DFT results

At the diffusion Monte Carlo on cohesion (with LDA's fixed nodes) level, Be5BaP4 (P-1) shows a diffusion Monte Carlo cohesive energy of 3.73 eV per atom.

At the diffusion Monte Carlo on cohesion (with LDA's fixed nodes) level, BABF (BaAl(BO3)F2) (P63/m) shows a diffusion Monte Carlo cohesive energy of 6.15 eV per atom.

At the diffusion Monte Carlo on cohesion (with LDA's fixed nodes) level, BaClF5 (P21/m) shows a diffusion Monte Carlo cohesive energy of 3.11 eV per atom.

At the diffusion Monte Carlo on cohesion (with LDA's fixed nodes) level, NaAl(CO3)2 (R-3) shows a diffusion Monte Carlo cohesive energy of 5.76 eV per atom.

At the diffusion Monte Carlo on cohesion (with LDA's fixed nodes) level, barium fluorosilicate (BaSiF6) (R-3m) shows a diffusion Monte Carlo cohesive energy of 5.41 eV per atom.

At the diffusion Monte Carlo on cohesion (with LDA's fixed nodes) level, Al5O3N3 (Pmm2) shows a diffusion Monte Carlo cohesive energy of 5.99 eV per atom.

At the diffusion Monte Carlo on cohesion (with LDA's fixed nodes) level, zincblende GeSi shows a diffusion Monte Carlo cohesive energy of 4.14 eV per atom.

According to diffusion Monte Carlo on cohesion (with LDA's fixed nodes), Al2Mg2C2S (R-3m) has a diffusion Monte Carlo cohesive energy of 4.62 eV per atom.

According to diffusion Monte Carlo on cohesion (with LDA's fixed nodes), antiperovskite Mg3PN has a diffusion Monte Carlo cohesive energy of 3.37 eV per atom.

At the diffusion Monte Carlo on cohesion (with LDA's fixed nodes) level, scandium selenite (Sc2(SeO3)3) (P63/m) shows a diffusion Monte Carlo cohesive energy of 4.83 eV per atom.

According to diffusion Monte Carlo on cohesion (with LDA's fixed nodes), Ca4TeSe3 (R-3m) has a diffusion Monte Carlo cohesive energy of 4.45 eV per atom.

According to diffusion Monte Carlo on cohesion (with LDA's fixed nodes), B3AsO6 (R3) has a diffusion Monte Carlo cohesive energy of 6.02 eV per atom.

At the diffusion Monte Carlo on cohesion (with LDA's fixed nodes) level, B2O3 (R-3c) shows a diffusion Monte Carlo cohesive energy of 6.69 eV per atom. Measurements on B2O3 (phase not stated) find a cohesive energy of 748.81 kcal/mol, or 6.4943 eV per atom (single crystal, 0 K).

According to diffusion Monte Carlo on cohesion (with LDA's fixed nodes), (KrF2)2·HF (Cm) has a diffusion Monte Carlo cohesive energy of 1.12 eV per atom.

According to diffusion Monte Carlo on cohesion (with LDA's fixed nodes), Cs4(CN)Br3 (R3m) has a diffusion Monte Carlo cohesive energy of 3.72 eV per atom.

According to diffusion Monte Carlo on cohesion (with LDA's fixed nodes), AlSi2C2N (Cmc21) has a diffusion Monte Carlo cohesive energy of 6.22 eV per atom.

At the diffusion Monte Carlo on cohesion (with LDA's fixed nodes) level, double perovskite AlSr2SbO6 shows a diffusion Monte Carlo cohesive energy of 5.43 eV per atom.

According to diffusion Monte Carlo on cohesion (with LDA's fixed nodes), carbon monoxide (CO) (Pnma) has a diffusion Monte Carlo cohesive energy of 5.64 eV per atom.

According to diffusion Monte Carlo on cohesion (with LDA's fixed nodes), Y3O3TeCl (P4/nmm) has a diffusion Monte Carlo cohesive energy of 6.47 eV per atom.

According to diffusion Monte Carlo on cohesion (with LDA's fixed nodes), β-krypton difluoride (P42/mnm) has a diffusion Monte Carlo cohesive energy of 0.470 eV per atom.

At the diffusion Monte Carlo on cohesion (with LDA's fixed nodes) level, Sr3C3I2 (Cmcm) shows a diffusion Monte Carlo cohesive energy of 4.67 eV per atom.

At the diffusion Monte Carlo on cohesion (with LDA's fixed nodes) level, MgBa6F14 (R-3) shows a diffusion Monte Carlo cohesive energy of 5.24 eV per atom.

According to diffusion Monte Carlo on cohesion (with LDA's fixed nodes), Zr2Y2O2N2I3F (Pmmn) has a diffusion Monte Carlo cohesive energy of 5.99 eV per atom.

At the diffusion Monte Carlo on cohesion (with LDA's fixed nodes) level, Cs2S (Fm-3m) shows a diffusion Monte Carlo cohesive energy of 2.74 eV per atom. When Cs2S (Pnma) is measured, the cohesive energy is 2.74 eV per atom (heats of formation).